## Ca2 Li6 S6 Sn1 [R3̄]
TASK results
calculated energy gap: 3.7 eV

## Ge2SiH2SeCl2 [P21/c]
r2SCAN+rVV10 results
total magnetic moment per atom: 0.0 μ_B/atom

## Cd1 P4 Zn1 [C222₁]
HSEsol results
total magnetic moment per atom: 0.0 μ_B/atom

## ScHf2Ir2PtBiSb2 [Imm2], gap: G0W0, wavelength: 365, period: 100, width: 30, height: 150
Meep, on r2SCAN with the gap of G0W0 from r2SCAN results
wire grid polarizer contrast ratio at 365 nm: 54.2 dB
pass-axis transmittance of the wire grid at 365 nm: 59 %

## Al2 Ba1 Ga2 [I4/mmm]
DFT (r2SCAN) results
shear modulus: 42 GPa
Young's modulus: 100 GPa

## SmCuAsO [P4/nmm]
r2SCAN+rVV10 results
volume per atom: 17 Å3/atom

## SbTe3 [R-3m]
vdW-DF3-opt2 results
calculated energy gap: 0.0 eV

## Cs1 Hf7 O16 Sc1 [P1], (100) facet
DFT (r2SCAN) results
surface formation energy: 0.8 J/m^2

## Co1 Si1 V1 [F4̄3m], temperature: 300, bands: hse06, carriers: holes, doping: 19
strained cells' stresses (r2SCAN) results
AMSET input longitudinal modulus: 367 GPa

## Ni3GaGe2 [P6/mmm], spin-orbit: if heavy
DFT (r2SCAN) results
r2SCAN electron-phonon resistivity at 300 K in the lowest-resistivity direction, including any SOC correction: 5.71 μΩ cm
ρ_max/ρ_min over directions (r2SCAN, SOC-corrected where applicable): 4.85
r2SCAN Ziman electron-phonon resistivity at 77 K, SOC-corrected where applicable: 1.92 μΩ cm
d ln ρe-ph/dT at T = 300 K (r2SCAN, SOC-corrected where applicable): 0.362 % per K
electron Drude lifetime τD at T = 300 K from r2SCAN, with spin–orbit correction if any: 17.8 fs
unscreened free-carrier plasma energy (r2SCAN meta-GGA, any SOC correction included): 4.76 eV

## Ba1 Ca1 Si4 [I4̄m2], (101) facet
DFT (r2SCAN) results
surface formation energy: 0.7 J/m^2

## Nb1 S4 Tc1 [Pm], temperature: 300
r2SCAN+rVV10 results
c-axis lattice thermal conductivity at 300 K from the Boltzmann transport equation with r2SCAN: 9.34 W m-1 K-1

## O16 Sc11 Ti1 [I4/mmm]
DFT (r2SCAN) results
formation energy: -3.4 eV/atom

## Mg4 O5 V1 [I4/mmm], temperature: 300
Boltzmann equation in PET-OMat, on a structure that the potential relaxed and DFT didn't results
mean lattice thermal conductivity κL at 300 K (BTE, machine learning potential): 22.05 W m-1 K-1
phonon thermal conductivity in the direction of highest conductivity at 300 K from Boltzmann transport calculations with an ML potential: 24.73 W m-1 K-1
min. principal κL (300 K, BTE, MLIP): 16.69 W m-1 K-1
highest-to-lowest directional ratio of lattice thermal conductivity κl at 300 K obtained by solving the BTE with a machine learning potential (MLP): 1.48
average isotopically pure lattice thermal conductivity at 300 K (BTE, machine-learning potential): 23.08 W m-1 K-1
mean relative phonon linewidth at 300 K (BTE, machine-learning potential): 1.10 %

## Sc5O4 [P-3m1]
DFT (r2SCAN) results
volume per atom: 12 Å3/atom

## Al1 Au1 Sn1 Te4 [C2]
Boltzmann equation in r2SCAN+rVV10 results
remark: relaxed again to a volume 9% larger than its try's
Wigner coherence term as a fraction of the total lattice thermal conductivity at 300 K (r2SCAN, Boltzmann transport): 3.27 %
max-to-min anisotropy ratio of the phonon thermal conductivity at 300 K from r²SCAN BTE calculations: 3.72
κ_lat along the lowest-conductivity axis (T = 300 K, BTE, r²SCAN): 0.52 W m-1 K-1
average relative linewidth ⟨Γ/ω⟩ at 300 K from the r2SCAN phonon Boltzmann equation: 2.43 %
average lattice thermal conductivity at 300 K from the Boltzmann transport equation with r2SCAN: 1.26 W m-1 K-1

## Bi2 Ge2 Mg7 [P4̄m2], temperature: 300
DFT (r2SCAN) results
c-axis lattice thermal conductivity at 300 K from the Boltzmann transport equation with r2SCAN: 0.96 W m-1 K-1

## As1 B2 P1 [P4̄2c]
hybrid DFT (HSE06) results
volume per atom: 13 Å3/atom

## Al2 As4 Be1 Si1 [I4̄]
DFT (r2SCAN) results
calculated energy gap: 1.5 eV

## C3 Si1 [F4̄3m]
DFT (r2SCAN) results
formation energy: 0.9 eV/atom

## Al1 H1 V3 [P4₂/mnm], (102) facet
DFT (r2SCAN) results
surface formation energy: 2.3 J/m^2

## Au1 Ga1 Mg4 Si1 [P4/mmm]
DFT (r2SCAN) results
volume per atom: 19 Å3/atom

## S1 Te1 Zn2 [I4̄2d]
r2SCAN, static, by perturbation theory results
powder-averaged static SHG coefficient: 21.88 pm/V
maximum co-polarised NLO coefficient d in the static limit: 29.89 pm/V

## Al1 Mg1 N8 Zr6 [P3m1]
DFT (PBEsol) results
total magnetic moment per atom: 0.0 μ_B/atom